Simulation summary

Crystal & Space group & Case & Functional & Remark & Result \\
\hline
N$_{2}$H$_{4}$* dissociation to NH$_{2}$NH* + H* on (CH$_{3}$)$_{3}$CN/Mo(321) with 3.0 (CH$_{3}$)$_{3}$CN species/nm² & - & lateral cell area: 1.67 nm² & harmonic transition-state theory on r²SCAN+rVV10//rev-vdW-DF2 & the same calculation in rev-vdW-DF2 missed its lab check on clean surfaces' barriers; the layer has a lower arrangement that the search missed; the search may have missed a lower arrangement of the layer; any barrier to entering the layer is left out & decadic logarithm of the reactive sticking coefficient at 300 °C in the absence of blocking by the layer 0.0 \\
As on Ga's site with added H near the interface of Al2O3 on As-terminated In0.5Ga0.5As(001) & - & 5.5 Å inside the In$_{0.5}$Ga$_{0.5}$As from interface 1, where its top As-terminated (001) surface meets Al$_{2}$O$_{3}$ & HSE06 & one site in one model; the passivant doesn't stay bonded at the defect; not checked against measurements & passivation energy ΔE$_{pass}$ w.r.t. molecular H$_{2}$ at E$_{F}$ − E$_{VBM}$ = E$_{g}$/2 in In$_{0.5}$Ga$_{0.5}$As (< 0 if exothermic) 0.24 eV \\
amorphous oxide with a metal composition of In:Ga:Zn = 3:2:1 & - & O atom (bonded to 1 In, 1 Ga and 1 Zn; 3.77 Å from the defect) at an O vacancy (charge +2; the missing O was bonded to 1 In, 1 Ga and 1 Zn; nearest metals Ga at 2.1 Å, Zn at 2.1 Å, In at 2.2 Å, Ga at 3.1 Å and Ga at 3.3 Å) & LAK on r²SCAN geometries & such values missed their lab check; a learned potential made the glass & C_Q(¹⁷O) 4.80 MHz \\
reaction AlH3(N(CH3)3)* → AlH3* + N(CH3)3* on Al/Co-terminated CoAl(110) precovered with 3.3 CH2CHCH2 per nm² & - & lateral cell area: 0.91 nm² & r²SCAN+rVV10//rev-vdW-DF2 & the same calculation in rev-vdW-DF2 missed its lab check on clean surfaces' barriers; the clean surface was searched harder than the layer; only an estimate, as no saddle converged; the slab's lower magnetic state isn't used & transition-state destabilization relative to the clean surface, both energies referenced to the gas (positive = less stable) 0.28 eV \\
amorphous In-Zn-O with In:Zn = 2:1 & - & O atom (of those within 4 Å) whose 1s level changes most at an O vacancy (charge +2) & r2SCAN & such values missed their lab check; a learned potential made the glass; some sites aren't minima in HSE06; some sites include a lasting rearrangement of the glass & size of the quadrupole coupling C_Q of ¹⁷O, mean over the 4 sites where it's bonded to 3 In 4.18 MHz; mean magnitude of the ¹⁷O quadrupolar coupling constant C_Q over the 9 sites coordinated by 3 In and 1 Zn 2.40 MHz; size of the quadrupole coupling C_Q of ¹⁷O, mean over the 12 sites where it's bonded to 4 In 2.74 MHz \\
amorphous In-Ga-Zn oxide (In:Ga:Zn = 1:2:1) & - & O atom (bonded to 1 In, 1 Ga and 1 Zn; to 1 In, 1 Ga and 2 Zn without the defect; 3.92 Å from the defect) at interstitial H (charge -1; as a hydroxyl; nearest metals Zn at 2.3 Å, Zn at 2.4 Å, Ga at 2.6 Å, Zn at 2.8 Å and Ga at 3.1 Å) & HSE06 on r²SCAN geometries & such values missed their lab check; a learned potential made the glass; metals trap two of the electrons, and in HSE06 such forms are almost never as stable as charge +1 & C_Q(¹⁷O) 4.56 MHz \\
bare Ru(0001) slab & - & one impact of a neutral 25 eV Ar atom, normally incident, aimed 1.49 Å from one top-layer Ru atom and 1.54 Å from another, substrate temperature 0 K, depths relative to the highest substrate atom, negative above it & r²SCAN molecular dynamics & one trajectory, not a mean & kinetic energy of the impinging particle at a simulation time of 36.4 fs 2.62 eV; kinetic energy of the impinging particle at a simulation time of 74.8 fs 1.75 eV; kinetic energy of the impinging particle at a simulation time of 95.2 fs 2.54 eV; kinetic energy of the impinging particle at a simulation time of 113.2 fs 2.89 eV; kinetic energy of the impinging particle at a simulation time of 147.4 fs 3.02 eV; kinetic energy of the impinging particle at a simulation time of 164.4 fs 3.02 eV \\
RuAl (CsCl-type) Σ9[1-10](221) STGB with Co on Al sites & - & 3.75 solute atoms/nm² & LDA + Landauer transport & the same calculation in r2SCAN missed its lab check on pure metals' clean boundaries; what a magnetic solute adds depends strongly on the functional; may not be converged & spin-up channel area-specific resistance 2.36 fΩ m²; spin-down resistance-area product 2.33 fΩ m² \\
α-quartz silicon dioxide & P3$_{2}$21, no. 154 & $\mathrm{C_{Si}}$-$\mathrm{Sn_{Si}}$ pair, lowest formation energy configuration for each q & DD-r²SCAN & not checked against measurements & defect relaxation volume in charge state +1 at E$_{F}$ = E$_{VBM}$ -1.2 Å³; relaxation volume for q = +1, E$_{F}$ at the CBM 19.5 Å³ \\
ordered Mg$_{0.75}$Cd$_{0.25}$Te & P-43m, no. 215 & point defect $\mathrm{As_{i}}$, alloy with ordered site occupancies & r²SCAN+rVV10 & the spin is unsure; a lower state may be missing & unpaired-spin count for q = +1 0.0; unpaired-spin count for q = 0 1; unpaired-spin count for q = -1 0.0; local magnetic moment on the As atom in charge state 0, within its PAW sphere 0.24 μB \\
H$_{3}$O⁺-assisted hydrolysis of Hf(OH)$_{3}$–OHf(OH)$_{3}$ (a cluster mimicking HfO$_{2}$) at the Hf–O bond in water & - & hydrolysis reaction, 4 additional explicit waters, etchant concentration 1 mol/L & ωB97M-V/C-PCM//B3LYP-D4 & this method missed its lab check; the change with temperature is unreliable; the metal has fewer neighbors than in many solids, so may react far more easily than its film; the metal may hold too few waters; ωB97M-V's barriers on metals are below measured ones; forms with a further bridge, which can be much lower, were left out & decadic logarithm of the Eyring–Polanyi rate per bond in s⁻¹ at 80 °C with etchant at 1 mol dm⁻³ 2.7; decadic logarithm of the Eyring–Polanyi rate per bond in s⁻¹ at 160 °C with etchant at 1 mol dm⁻³ 4.5 \\
wurtzite zinc(II) oxide & - & $\mathrm{Cu_{Zn}}$-$\mathrm{N_{O}}$ pair, charge 0, Cs symmetry, local vibrational mode: the only one, mainly a stretch of Cu-N & r2SCAN & its lab check passed, but had no case like this; may lie within the host's longitudinal optical band & harmonic wavenumber ν̃ 607 1/cm; ν̃_harm (¹⁴N → ¹⁵N at the defect's N) 590 1/cm \\
GaAs (gallium(III) arsenide) & F-43m, no. 216 & oxygen interstitial at the Ga-core 30-degree Shockley partial, Burgers vector 1/6⟨112⟩, line along ⟨110⟩, glide plane (111), core structure: glide set, with its core atoms paired along the line, one defect per 16.0 Å of line & HSE06 on r²SCAN geometries & the same calculation in r2SCAN missed its lab check in Si & E$_{b}$ to the dislocation (E$_{b}$ > 0 attractive), E$_{F}$ − E$_{VBM}$ = 0.42 eV 1.40 eV; E$_{b}$ to the dislocation (E$_{b}$ > 0 attractive), E$_{F}$ − E$_{VBM}$ = 1.27 eV 1.37 eV \\
HfO$_{2}$ (hafnium dioxide) & Pca2$_{1}$, no. 29 & $\mathrm{Al_{Hf}}$-$\mathrm{Ti_{Hf}}$ pair, charge 0, spin 1/2, about C1 symmetry, nucleus: O with 1 Ti at 1.84 Å and 2 Hf at 2.23 to 2.37 Å, 2.76 Å from the atom with the most spin & HSE06 & a lower, rearranged state exists; the electron may be partly the host's own & ¹⁷O isotropic hyperfine coupling constant -7.10 MHz; A$_{dip}$(¹⁷O) (A∥ = A$_{iso}$ + 2A_dip) -5.82 MHz; ¹⁷O nuclear quadrupole coupling e²Qq/h 2.06 MHz; EFG asymmetry parameter η 0.29; spin density integrated over the atom's Voronoi cell 0.033 electrons; site-projected net spin of s character (PAW sphere) 0.001 electrons \\
amorphous In-Ga-Zn oxide (In:Ga:Zn = 1:4:1) & - & O atom (neighbours Ga at 1.86 Å (which has 5 O), Ga at 1.89 Å (5 O), In at 2.11 Å (5 O)), defect-free, quenched sample 7, 1 eV broadening, energy scale calibrated to ZnO's measured peak & r²SCAN with half a core hole & such values missed their lab check; a learned potential made the glass & oxygen K-edge photoabsorption onset (defined by σ reaching 0.25 Mb) 531.99 eV; normalized first moment of the O K-edge XAS spectrum over 528–548 eV 539.11 eV; O K-edge NEXAFS peak position (1st of 2) 535.2 eV; O K-edge NEXAFS peak energy (2nd peak out of 2) 541.1 eV \\
surface-bound atomic boron on rhodium (100) & - & 1.7 B atoms per nm², energetically preferred site & rev-vdW-DF2 & this method missed its lab check on pure metals & boron adsorption energy ΔE$_{ads}$ referenced to BH$_{3}$(g) − 3/2 H$_{2}$(g) (negative values are exothermic) -2.33 eV \\
ordered Hf$_{0.5}$Zr$_{0.5}$O$_{2}$ & P-1, no. 2 & point defect $\mathrm{Sr_{Hf}}$, alloy with ordered site occupancies & HSE06 & this charge state isn't settled & shortest Sr–O bond length, q = +2 2.31 Å; strontium displacement from the lattice site in the +2 charge state 0.77 Å \\
SiO$_{2}$/GaN structure with polar interfaces & - & Si atom (bonded to 3 O at 1.57 to 1.67 Å and 1 N at 1.80 Å; 2.1 Å from the defect's centre; 1.1 Å into the amorphous SiO2 from the interface at the N face (000-1) of GaN) at an O vacancy (charge +2; 1.3 Å into the amorphous SiO2 from the interface at the N face (000-1) of GaN) in a stack & HSE06 ΔSCF & atoms' shifts narrowly missed their lab check; one small model of the interface; includes a wider rearrangement of the stack; the frozen core made Si's shifts 12% too large in test molecules & core-level shift (CLS) of Si 2p from its mean binding energy inside the pristine (defect-free) amorphous SiO$_{2}$ 0.07 eV \\
reaction Ti(N(CH3)2)3(Cp)* + H* → Ti(N(CH3)2)3* + CpH* on Si/Ti-terminated C54-TiSi2(131) (axes a < b < c) & - & - & harmonic transition-state theory on RPBE//rev-vdW-DF2 & only an estimate, as no saddle converged & log10 of the reverse rate constant in s⁻¹ at 300 °C, per site at unit coverages -4.8 \\
gas-phase proton-transfer reaction In(CH$_{3}$)F$_{2}$ + HF → InF$_{3}$ + CH$_{4}$ & - & - & ωB97X-D3(BJ) & - & S(TS) − S(separated reactants) at 298 K and 1 bar on the singlet spin surface -144.0 J/(mol K); ΔZPE‡ (singlet, relative to separated reactants) -2.8 kJ mol⁻¹ \\
amorphous oxide with a metal composition of In:Ga:Zn = 1:3:6 & - & O atom (bonded to 1 Ga and 3 Zn; 3.26 Å from the defect) at interstitial H (charge -1; as H on metal; nearest metals In at 1.8 Å, Zn at 1.9 Å, Zn at 2.5 Å, Zn at 3.0 Å and Zn at 3.0 Å) & r2SCAN & not checked against measurements; a learned potential made the glass; usually not the lowest form at this charge; without the cell's charged background, about 0.2 eV higher per unit of positive charge; with the core hole its sign may differ & initial-state O 1s core-level binding energy shift relative to the O average in the defect-free film 0.38 eV; change in the atom's initial-state O 1s binding energy on introducing the defect 0.07 eV \\
a single Mo adatom on bare monoclinic ZrO2(-111) & - & unreacted with the surface & rev-vdW-DF2 & the same calculation in r2SCAN+rVV10 missed its lab check; rests on an intact structure that is metastable against reacting with the surface & single-atom adsorption strength relative to the gas-phase atom (higher = more strongly bound) 1.92 eV \\
SiH$_{3}$Cl* → SiH$_{2}$Cl* + H* on the Ni-terminated δ-Ni$_{2}$Si(100) surface (b < a < c setting) with 5.7 Cl/nm² preadsorbed & - & lateral cell area: 1.05 nm² & harmonic transition-state theory on rev-vdW-DF2 & this method missed its lab check on clean surfaces' barriers; the layer rearranges into a higher form than its reference, and a lower one may exist; the barrier may be too high, as the path starts above the reactants' lowest state & log10 k$_{f}$(200 °C) in s⁻¹ 9.2; log10 k$_{f}$(300 °C) in s⁻¹ 9.9; log10 k$_{f}$(400 °C) in s⁻¹ 10.4 \\
rutile GeO$_{2}$:Mo (P42/mnm) with Mo_Ge on 4.17% of Ge sites, 1.5×10²¹ cm⁻³ & - & periodic dopants in charge state q = 0, undoped lattice parameters from r2SCAN, w/o SOC & TASK on r²SCAN geometries & not checked against measurements & lowest min.-spin Mo d-level centroid in the CB, E − E$_{VBM}$ 4.30 eV; bottom of the lowest-lying minority-spin molybdenum d band in the conduction band above the valence-band edge 4.18 eV; upper band edge of the lowest minority-channel Mo d state in the conduction band relative to the VBM 4.42 eV; filling fraction of the lowest-lying minority-spin Mo d state in the conduction band 0.0 %; localization on Mo of the lowest minority-spin Mo d level in the CB 81 % \\
clean (111) surface of iridium & - & band of the C-H stretch of CH2 bonded to C and Ir (mixed with the antisymmetric C-H stretch of CH3 bonded to C; the higher in wavenumber of 2 such; one mode per cell) at the reacting site after the step ZnEt* → Zn* + Et* (earlier: ZnEt2 dissociates at its bond to Et), A$_{cell}$ = 1.0 nm² & r²SCAN+rVV10 & such values missed their lab check in r2SCAN+rVV10; noisy force constants; the product may have lower forms & band position (harmonic approximation) 3007 1/cm; anharmonic frequency (Morse estimate) 2859 1/cm; ω$_{harm}$ (D in place of H) 2222 1/cm \\
(0001) surface of β-Si$_{3}$N$_{4}$ covered with NH$_{2}$ (6.0 nm⁻²) and NH (6.0 nm⁻²) & - & reaction N-H* + ZrCp(NMe2)3 → N-Zr(NMe2)3* + CpH (first ligand exchange), lateral cell size 1.50 nm² & r²SCAN+rVV10 & this method missed its lab check on barriers; a higher saddle may lie on the way & activation energy from the adsorbed state 2.03 eV; saddle-point energy relative to the reactant asymptote 1.22 eV; transition-state energy relative to the adsorbed products 0.89 eV; effective activation barrier E$_{eff}$ (maximum height of any state above any preceding state, desorption included) 2.03 eV \\
diamond cubic elemental silicon & - & $\mathrm{Sn_{Si}}$-$\mathrm{Zn_{Si}}$ pair, lowest formation energy configuration for each q & HSE06 & - & ΔE$_{form}$ at ε$_{vol}$ = -1.5% (hydrostatic), q = -2, E$_{F}$ at VBM 122 meV; ΔE$_{form}$ at ε$_{vol}$ = +1.5% (hydrostatic), q = -2, E$_{F}$ at VBM -123 meV; change in defect formation energy at -1% strain under uniaxial stress along [110] for charge state -2, most favorable orientation, Fermi level at the VBM -105 meV; change in defect formation energy at +1% strain under uniaxial stress along [110] for charge state -2, most favorable orientation, Fermi level at the VBM -132 meV \\
aqueous reaction in which H$_{2}$SO$_{5}$ oxidizes SiH$_{3}$-H at its Si–H bond & - & 3 additional explicit water molecules, 1 M preassociated etchant, single-step oxidation & r²SCAN-D4/SMD//B3LYP-D4 & this method missed its lab check; B3LYP-D4 and ωB97M-V disagree, so the saddle may be misplaced & Gibbs free energy barrier at 25 °C (largest rise from the reactants or any preceding minimum) 88.0 kJ mol⁻¹; log10 of the Eyring rate constant per bond (s⁻¹) at 25 °C and 1 M preassociated etchant -2.6 \\
2H-molybdenum(IV) sulfide & - & point defect $\mathrm{Re_{Mo}}$, μ$_{tot}$(q = +1) = 0 μB, μ$_{tot}$(q = 0) = 1 μB & DD-r²SCAN & the carrier changes its orbital on the way; from an extrapolated curve; such barriers missed their lab check, and real ones can be far lower & classical electron-capture energy barrier from the crossing of the configuration-coordinate curves, initial charge +1 0.17 eV \\
gas-phase dissociative ionization e⁻ + HfCl3(SMe) → HfCl3 + SMe⁺ (rearranged) + 2 e⁻ & - & - & r²SCAN-D4//ωB97X-D3(BJ) & not checked against measurements & thermochemical onset at 0 K 11.80 eV \\
SiH$_{4}$* + Cl* → SiH$_{3}$* + HCl* on Si-terminated tetragonal MoSi$_{2}$(112) at a precoverage of 8.1 Cl/nm² & - & lateral cell area: 1.24 nm² & rev-vdW-DF2 & this method missed its lab check on clean surfaces' barriers; the layer has a lower arrangement that the search missed; the barrier may be too high, as the path starts above the reactants' lowest state; the surface itself rearranges; the layer rearranges into a higher form than its reference, and a lower one may exist; may include a further rebuilding of the surface & transition-state destabilization relative to the clean surface, both energies referenced to the gas (positive = less stable) 1.66 eV \\
intermediate of the gas-phase ligand exchange Pt(CH3)3Cp + AlCl3 → Pt(CH3)3Cl + AlCpCl2 & - & singlet, with both the reactant and the product bonds & ωB97X-D3(BJ) & - & Pt-C internuclear distance for the bond broken in going from reactants to products 2.60 Å; Mayer bond order of the Pt–C bond broken in the reaction 0.42; Al-Cl internuclear distance for the bond broken in going from reactants to products 2.19 Å; Mayer bond order of the Al–Cl bond broken in the reaction 0.92; Pt-Cl bond distance (bond that forms during the reaction) 2.53 Å; Mayer bond order for the platinum–chlorine bond established in the course of the reaction 0.28 \\